Calculated properties

At the DFT-LDA level, a free-standing 2D crystal of PbB2O3F2 in P31m (1L) (remark: doubtful) shows an ionization potential of 10.56 eV.
According to HISS, the (100) surface of SrAg2GeSi in I4mm (t_film = 8.7 Å) has a density of states within about 0.2 eV of the Fermi level of 0.229 states/eV per atom.
At the r2SCAN meta-GGA level, an In substitutional on Sc (In_Sc) (site 1 of 2) in YSc4AlN6 in Pmmm (1 out of 8) shows a lattice constant a of 3.177 Å, a lattice constant b of 4.574 Å, a lattice constant c of 9.613 Å, a mean distance from the doped site to its 6 nearest neighbours of 2.373 Å and a change in volume per atom of 0.792 %.
At the r2SCAN-L level, a La substitutional on Ca (La_Ca) (next to 1 Ca, 12 Pt and 3 Sr) in SrCa3Pt8 in Cm (1 out of 9) shows a density of states within about 0.4 eV of the Fermi level of 0.564 states/eV per atom.
According to r2SCAN meta-GGA, the (010) surface of Cd5STe4 in Cm (t_film = 9.0 Å) has an ionization potential of 5.67 eV.
At the DFT (PBEsol) level, a neutral Si vacancy in Ge11Si in C2 (48-atom cell, Si-rich) (remark: doubtful) shows a formation energy of 1.93 eV.
According to HSE06 hybrid DFT, Ta4Pt4AlIn3 in P-43m has a volume of 19.5 Å³/atom.
At the r2SCAN meta-GGA level, a Hf substitutional on Cu (Hf_Cu) in chalcopyrite copper gallium sulfide (1 out of 8) (remark: doubtful: the moment doesn't fit the electron count, so bands are partly filled on this k-mesh) shows a calculated widest gap near the Fermi level of 0.887 eV and a calculated gap between filled and empty levels of 0.000 eV. As measured, undoped CuGaS2 (I-42d) has a band gap of 2.53 eV.
According to PBEsol+U, a Cu substitutional on Mg (Cu_Mg) in magnesium aluminate spinel in Fd-3m (25% Cu-doped) has a net spin moment of the cell of 0.999 μB and a largest spin moment on one atom of 0.724 μB.
According to HSE06 hybrid DFT, a Fe substitutional on Zn (Fe_Zn) (site 1 of 2) in α-zinc orthovanadate (1 out of 6) has a lattice constant a of 6.115 Å, a lattice constant b of 11.55 Å, a lattice constant c of 8.273 Å, a mean distance from the doped site to its 6 nearest neighbours of 2.125 Å and a change in volume per atom of 0.444 %.
At the HSE06 hybrid DFT level, the (10-10) surface of MgYSc2Zn4 in R-3m (t_film = 5.4 Å) shows a density of states within about 0.2 eV of the Fermi level of 0.578 states/eV per atom.
At the DFT (PBEsol) level, the (110) surface of Y5AsSb4 in I4/mmm (t_film = 12.1 Å) shows a work function of 4.16 eV.
At the SevenNet-l3i5 (machine-learned potential) level, MoRh4 in I4/m (remark: without LO-TO splitting) shows a highest zone-center phonon of 188 cm-1.
At the r2SCAN meta-GGA level, ZnIn2VO6 in P1 shows a lattice constant a of 5.213 Å, a lattice constant b of 5.319 Å and a lattice constant c of 5.567 Å.
According to r2SCAN0, a Ga substitutional on In (Ga_In) (site 2 of 4) in In7P5As2 in I-4m2 (1 out of 14) has a calculated widest gap near the Fermi level of 2.046 eV and a calculated gap between filled and empty levels of 2.046 eV.
According to TASK, a (001) film of CoNi2Al2 (about 7 Å thick (on the ordered crystal's own axes), with Cu for the outermost Ni) has a magnetic moment of 0.08 μB/atom.
At the HSE12s level, the (110) surface of HfAs in Cmcm (t_film = 10.0 Å) shows a density of states within about 0.2 eV of the Fermi level of 0.421 states/eV per atom.
At the r2SCAN+rVV10 level, the (100) surface of Ta2W3Si10 in C2/m (t_film = 12.5 Å) shows a density of states within about 0.2 eV of the Fermi level of 0.357 states/eV per atom.
At the r2SCAN meta-GGA level, Ag5Al in P-62m shows a density of states within about 0.2 eV of the Fermi level of 0.255 states/eV per atom.
At the DFT-LDA level, neutral Cu on the Ga site (Cu_Ga) in LaCuZnGa2 in I-4m2 (25-site supercell) shows a density of states within about 0.4 eV of the Fermi level of 0.494 states/eV per atom.
According to DFT (PBEsol), Ca2RuH6 in Fm-3m has a formation energy of -0.67 eV/atom.
At the DFT (PBEsol) level, the (010) surface of Fe3Si4 in C2/m (t_film = 9.0 Å) (remark: doubtful) shows a largest spin moment on one atom of 1.712 μB.
According to r2SCAN meta-GGA, a Se substitutional on Sb (Se_Sb) (site 7 of 7) in In4Al3Sb7 in Cm (1 out of 21) has a calculated gap between filled and empty levels of 0.000 eV.
At the DFT (PBEsol) level, Ba2AgSbO6 in I4/m shows a bulk modulus of 111 GPa.